compound & space group & system & theory & result \\
\hline
Al$_2$GaP$_3$ & I$\bar{4}$m2 & on the lattice of GaAl2As3 & DFT-PBEsol & mean distance to the nearest neighbour 2.457 Å; mean distance from the P site to its 4 nearest neighbours 2.458 Å \\
HfN$_3$TiZr & Imm2 & -3% biaxial strain in the (001) plane, other dimensions held & DFT-PBE & mean distance to the nearest neighbour 2.167 Å; shortest distance from Zr to its first shell of neighbours 2.173 Å; longest distance from Zr to its first shell of neighbours 2.282 Å \\
CoCuTa & Cmcm & +4.5% shear strain between [001] and [010] & DFT-PBEsol & mean distance to the nearest neighbour 2.465 Å; shortest distance from Cu to its first shell of neighbours 2.323 Å; longest distance from Cu to its first shell of neighbours 2.407 Å \\
Pd2PrSb2 & I4/mmm & lattice parameters set to PrNi2Sb2 values & DFT-PBE & mean distance to the nearest neighbour 2.732 Å; mean distance from the Pd site to its 4 nearest neighbours 2.576 Å \\